Computed values

[r2SCAN+rVV10] monoclinic Ba₃LaZr₂Ti₂N₈ (space group Pm): ratio of the second-greatest to the greatest of the three principal plasma energies = 0.84, share of sunlight that a flat surface absorbs = 76 %, transmittance of daylight through a film 10 nm thick = 74 %, plasmonic quality −ε1/ε2 at 1550 nm = 0.00, reflectance at 1550 nm = 36 %, contrast of the reflectance between polarisations at 1550 nm = 21 points
[r²SCAN] trigonal NdAl₂C₂ (space group P3̄m1): ratio of the second-greatest to the greatest of the three principal plasma energies = 1, share of sunlight that a flat surface absorbs = 54 %, transmittance of daylight through a film 200 nm thick = 1 %, plasmonic quality −ε1/ε2 at 555 nm = 0.00, reflectance at 555 nm = 25 %, contrast of the reflectance between polarisations at 555 nm = 21 points
[r²SCAN] orthorhombic Li₂B (space group Cmcm): ratio of the second-greatest to the greatest of the three principal plasma energies = 0.60, share of sunlight that a flat surface absorbs = 45 %, transmittance of daylight through a film 10 nm thick = 48 %, plasmonic quality −ε1/ε2 at 633 nm = 0.81, reflectance at 633 nm = 58 %, contrast of the reflectance between polarisations at 633 nm = 42 points
[r²SCAN] hexagonal SrAlSi (space group P6̄m2): ratio of the second-greatest to the greatest of the three principal plasma energies = 1, share of sunlight that a flat surface absorbs = 58 %, transmittance of daylight through a film 10 nm thick = 42 %, plasmonic quality −ε1/ε2 at 800 nm = 0.00, reflectance at 800 nm = 32 %, contrast of the reflectance between polarisations at 800 nm = 20 points
[r²SCAN] rhombohedral Sc₂TeSe (space group R3m) (remark: only rough, in a semimetal): ratio of the second-greatest to the greatest of the three principal plasma energies = 1
[r2SCAN+rVV10] Ca2InSb13 (space group Fm-3m): ratio of the second-greatest to the greatest of the three principal plasma energies = 1, share of sunlight that a flat surface absorbs = 15 %, transmittance of daylight through a film 10 nm thick = 28 %, plasmonic quality −ε1/ε2 at 532 nm = 2.45, reflectance at 532 nm = 84 %, contrast of the reflectance between polarisations at 532 nm = 0 points
[r²SCAN] MoBe2C2 (space group P-3m1): ratio of the second-greatest to the greatest of the three principal plasma energies = 1, share of sunlight that a flat surface absorbs = 46 %, transmittance of daylight through a film 10 nm thick = 40 %, plasmonic quality −ε1/ε2 at 633 nm = 0.14, reflectance at 633 nm = 52 %, contrast of the reflectance between polarisations at 633 nm = 26 points
[r²SCAN] hexagonal Li₁₉Cu₂Zn₃Si₈ (space group P6̄m2): ratio of the second-greatest to the greatest of the three principal plasma energies = 1, share of sunlight that a flat surface absorbs = 55 %, transmittance of daylight through a film 10 nm thick = 45 %, plasmonic quality −ε1/ε2 at 633 nm = 0.00, reflectance at 633 nm = 32 %, contrast of the reflectance between polarisations at 633 nm = 5 points
[r2SCAN+rVV10] CaY3Te3I2 (space group P3m1): ratio of the second-greatest to the greatest of the three principal plasma energies = 1, share of sunlight that a flat surface absorbs = 59 %, transmittance of daylight through a film 200 nm thick = 3 %, plasmonic quality −ε1/ε2 at 555 nm = 0.27, reflectance at 555 nm = 24 %, contrast of the reflectance between polarisations at 555 nm = 46 points
[r²SCAN] rhombohedral CaAlSi₄ (space group R3̄m) (remark: only rough, in a semimetal): ratio of the second-greatest to the greatest of the three principal plasma energies = 0.96
[r2SCAN+rVV10] trigonal Mg₂ScS₃ (space group P3̄m1): ratio of the second-greatest to the greatest of the three principal plasma energies = 1, share of sunlight that a flat surface absorbs = 68 %, transmittance of daylight through a film 10 nm thick = 61 %, plasmonic quality −ε1/ε2 at 1550 nm = 2.68, reflectance at 1550 nm = 69 %, contrast of the reflectance between polarisations at 1550 nm = 61 points
[r²SCAN] cubic MgZrNi₄ (space group F4̄3m): ratio of the second-greatest to the greatest of the three principal plasma energies = 1, share of sunlight that a flat surface absorbs = 37 %, transmittance of daylight through a film 10 nm thick = 28 %, plasmonic quality −ε1/ε2 at 633 nm = 0.43, reflectance at 633 nm = 60 %, contrast of the reflectance between polarisations at 633 nm = 0 points
[r²SCAN] TiTaN2 (space group P63/mmc): ratio of the second-greatest to the greatest of the three principal plasma energies = 0.76, share of sunlight that a flat surface absorbs = 44 %, transmittance of daylight through a film 10 nm thick = 25 %, plasmonic quality −ε1/ε2 at 633 nm = 0.00, reflectance at 633 nm = 51 %, contrast of the reflectance between polarisations at 633 nm = 4 points
[r²SCAN] rhombohedral Hf₂Zr₂CN₃ (space group R3̄m): ratio of the second-greatest to the greatest of the three principal plasma energies = 1, share of sunlight that a flat surface absorbs = 23 %, transmittance of daylight through a film 10 nm thick = 76 %, plasmonic quality −ε1/ε2 at 532 nm = 2.03, reflectance at 532 nm = 69 %, contrast of the reflectance between polarisations at 532 nm = 8 points
[r²SCAN] hexagonal LiMg₂Cu₃ (space group P6₃/mmc): ratio of the second-greatest to the greatest of the three principal plasma energies = 1, share of sunlight that a flat surface absorbs = 19 %, transmittance of daylight through a film 10 nm thick = 36 %, plasmonic quality −ε1/ε2 at 800 nm = 1.58, reflectance at 800 nm = 86 %, contrast of the reflectance between polarisations at 800 nm = 12 points
[r²SCAN] tetragonal LiTiO₂ (space group I4₁/amd): ratio of the second-greatest to the greatest of the three principal plasma energies = 0.90, share of sunlight that a flat surface absorbs = 45 %, transmittance of daylight through a film 10 nm thick = 78 %, plasmonic quality −ε1/ε2 at 633 nm = 0.79, reflectance at 633 nm = 68 %, mean ε2 of the transitions between bands from 800 to 2500 nm = 20.3
[r²SCAN] tetragonal AlTi₄N₅ (space group I4/mmm): ratio of the second-greatest to the greatest of the three principal plasma energies = 1, share of sunlight that a flat surface absorbs = 31 %, transmittance of daylight through a film 10 nm thick = 68 %, plasmonic quality −ε1/ε2 at 800 nm = 1.94, reflectance at 800 nm = 86 %, contrast of the reflectance between polarisations at 800 nm = 16 points
[r²SCAN] cubic Mo₆O₃Br₈ (space group Pm3̄m): ratio of the second-greatest to the greatest of the three principal plasma energies = 1, share of sunlight that a flat surface absorbs = 75 %, transmittance of daylight through a film 200 nm thick = 26 %, plasmonic quality −ε1/ε2 at 555 nm = 0.00, reflectance at 555 nm = 29 %, contrast of the reflectance between polarisations at 555 nm = 0 points
[r2SCAN+rVV10] tetragonal SnBi₄Sb₄Se (space group I4) (remark: only rough, in a semimetal): ratio of the second-greatest to the greatest of the three principal plasma energies = 1
[r²SCAN] YGe3 (space group Cmcm): ratio of the second-greatest to the greatest of the three principal plasma energies = 0.96, share of sunlight that a flat surface absorbs = 35 %, transmittance of daylight through a film 10 nm thick = 26 %, plasmonic quality −ε1/ε2 at 633 nm = 0.46, reflectance at 633 nm = 67 %, contrast of the reflectance between polarisations at 633 nm = 23 points
[r2SCAN+rVV10] orthorhombic K₂AgAu₂ (space group Imm2): ratio of the second-greatest to the greatest of the three principal plasma energies = 0.97, share of sunlight that a flat surface absorbs = 51 %, transmittance of daylight through a film 10 nm thick = 46 %, plasmonic quality −ε1/ε2 at 633 nm = 0.55, reflectance at 633 nm = 47 %, contrast of the reflectance between polarisations at 633 nm = 64 points
[r²SCAN] orthorhombic KTe₂ (space group Pmma), wavelength: 633, thickness: 10 (remark: only rough, in a semimetal): ratio of the second-greatest to the greatest of the three principal plasma energies = 0.90
[r²SCAN] trigonal La₃Al₂I₄ (space group P3̄m1): ratio of the second-greatest to the greatest of the three principal plasma energies = 1, share of sunlight that a flat surface absorbs = 70 %, transmittance of daylight through a film 200 nm thick = 1 %, plasmonic quality −ε1/ε2 at 555 nm = 0.00, reflectance at 555 nm = 22 %, contrast of the reflectance between polarisations at 555 nm = 2 points
[r²SCAN] cubic La₄MgRu (space group F4̄3m): ratio of the second-greatest to the greatest of the three principal plasma energies = 1, share of sunlight that a flat surface absorbs = 35 %, transmittance of daylight through a film 10 nm thick = 23 %, plasmonic quality −ε1/ε2 at 633 nm = 0.41, reflectance at 633 nm = 64 %, contrast of the reflectance between polarisations at 633 nm = 0 points
[r²SCAN] monoclinic LiGe (space group P2/m): ratio of the second-greatest to the greatest of the three principal plasma energies = 0.81, share of sunlight that a flat surface absorbs = 29 %, transmittance of daylight through a film 10 nm thick = 29 %, plasmonic quality −ε1/ε2 at 633 nm = 1.22, reflectance at 633 nm = 67 %, contrast of the reflectance between polarisations at 633 nm = 53 points
[r²SCAN] hexagonal CaAg₂Al₃ (space group P6/mmm): ratio of the second-greatest to the greatest of the three principal plasma energies = 0.98, share of sunlight that a flat surface absorbs = 37 %, plasmonic quality −ε1/ε2 at 1064 nm = 0.00, reflectance at 1064 nm = 53 %, contrast of the reflectance between polarisations at 1064 nm = 9 points
[r²SCAN] rhombohedral LaZnO (space group R3̄m): ratio of the second-greatest to the greatest of the three principal plasma energies = 1, share of sunlight that a flat surface absorbs = 51 %, transmittance of daylight through a film 10 nm thick = 55 %, plasmonic quality −ε1/ε2 at 633 nm = 0.00, reflectance at 633 nm = 49 %, contrast of the reflectance between polarisations at 633 nm = 21 points
[r²SCAN] orthorhombic CaAl (space group Cmcm): ratio of the second-greatest to the greatest of the three principal plasma energies = 0.48, share of sunlight that a flat surface absorbs = 38 %, plasmonic quality −ε1/ε2 at 1064 nm = 0.00, reflectance at 1064 nm = 67 %, contrast of the reflectance between polarisations at 1064 nm = 32 points
[r²SCAN] hexagonal NiCuSi (space group P6₃/mmc): ratio of the second-greatest to the greatest of the three principal plasma energies = 1, share of sunlight that a flat surface absorbs = 39 %, transmittance of daylight through a film 10 nm thick = 26 %, plasmonic quality −ε1/ε2 at 532 nm = 0.11, reflectance at 532 nm = 54 %, contrast of the reflectance between polarisations at 532 nm = 8 points
[r²SCAN] monoclinic Ta₃Zn₂Al₁₀ (space group C2/m): ratio of the second-greatest to the greatest of the three principal plasma energies = 0.94, share of sunlight that a flat surface absorbs = 44 %, transmittance of daylight through a film 10 nm thick = 12 %, plasmonic quality −ε1/ε2 at 633 nm = 0.00, reflectance at 633 nm = 57 %, contrast of the reflectance between polarisations at 633 nm = 7 points
[r2SCAN+D4] orthorhombic TiSe₅ (space group Fmm2) (remark: only rough, in a semimetal): ratio of the second-greatest to the greatest of the three principal plasma energies = 0.48
[r²SCAN] trigonal La₂AcPo₃ (space group P3̄m1): ratio of the second-greatest to the greatest of the three principal plasma energies = 1, share of sunlight that a flat surface absorbs = 55 %, transmittance of daylight through a film 10 nm thick = 78 %, plasmonic quality −ε1/ε2 at 633 nm = 0.08, reflectance at 633 nm = 26 %, contrast of the reflectance between polarisations at 633 nm = 0 points